{"compound": "CW2", "space_group": "#162", "system": "iron at the carbon position (Fe_C), energetically preferred site among the inequivalent ones", "method": "r2SCAN", "Bader charge of Fe [e]": -0.53, "magnetic moment of Fe [μB]": 0, "relaxation volume [Å³]": 8.4, "shortest Fe-W distance [Å]": 2.20}
{"compound": "MoP", "space_group": "#187", "system": "iron diffusion via vacancies, substituting for P, as a complex with a vacant P site", "method": "r2SCAN", "Bader charge of Fe (at the transition state) [e]": 0.07, "magnetic moment of Fe (at the transition state) [μB]": 2.84, "relaxation volume (at the transition state) [Å³]": -1.0, "shortest Fe-Mo distance (at the transition state) [Å]": 2.52, "shortest Fe-P distance (at the transition state) [Å]": 3.14}